Simulation summary

## In5GaAs2Sb4 (space group C2), +4.5% biaxial strain in the (001) plane, other dimensions held
DFT-r2SCAN results
minimum optical phonon frequency ω_min at the Γ point (imaginary modes negative): 47.70 cm-1

## orthorhombic GaNb (space group Cmcm)
DFT-HSE06 results
minimum optical phonon frequency ω_min at the Γ point (imaginary modes negative): 87.92 cm-1

## tetragonal SnZn5Si (space group P4/mmm)
DFT-PBEsol results
minimum optical phonon frequency ω_min at the Γ point (imaginary modes negative): 20.75 cm-1

## tetragonal calcium selenogallate (CaGa2Se4) (space group I422)
DFT-PBEsol results
minimum optical phonon frequency ω_min at the Γ point (imaginary modes negative): 60.11 cm-1
average ε∞: 7.695
long-wavelength index of refraction (isotropic average): 2.774
birefringence (ne − no): 0.413

## trigonal Pt3ZrS8 (space group P-3m1)
HSE06+D3(BJ) results
minimum optical phonon frequency ω_min at the Γ point (imaginary modes negative): -105.3 cm-1

## orthorhombic SnCu2La2 (space group Immm)
DFT-HSE06 results
minimum optical phonon frequency ω_min at the Γ point (imaginary modes negative): 76.99 cm-1

## tetragonal Ag2SrS2 (space group I4/mmm)
PET-OMAD-S+D3(BJ) (machine-learned potential) results
minimum optical phonon frequency ω_min at the Γ point (imaginary modes negative): 51.97 cm-1

## tetragonal Ga5RuLa (space group P4/mmm)
PET-OMAD-S (machine-learned potential) results
minimum optical phonon frequency ω_min at the Γ point (imaginary modes negative): 67.95 cm-1